Calculated properties

strained cells' levels (r2SCAN, without spin-orbit coupling) predicts that Cd4ZnSe5 (I-4) (temperature: 900, bands: hse06, carriers: electrons, doping: 19) has a deformation potential constant E1 for electrons of 4.5 eV.
strained cells' levels (r2SCAN, without spin-orbit coupling) predicts that AgHg2AlTe4 (I-42m) (temperature: 300, bands: hse06, carriers: electrons, doping: 19) has a deformation potential constant E1 for electrons of 5.5 eV.
strained cells' levels (r2SCAN, without spin-orbit coupling) predicts that Hg2CdZnS4 (I-4) (temperature: 600, bands: hse06, carriers: electrons, doping: 19) has a deformation potential constant E1 for electrons of 4.7 eV.
strained cells' levels (r2SCAN, without spin-orbit coupling) predicts that Zn2SbI (No. 122) has a deformation potential constant E1 for electrons of 5.1 eV.